crystal	symmetry	system	theory	distance from H to its nearest atom (in the bulk, charge +1) [Å]	Löwdin charge of H (in the bulk, charge +1) [e]
cubic InP	F-43m	H_i at the 30° In-core Shockley partial, Burgers vector 1/6⟨112⟩, line along ⟨110⟩, glide plane (111), core structure: glide set, with its core atoms paired along the line, one defect per 16.7 Å of line	r2SCAN	1.42	-0.02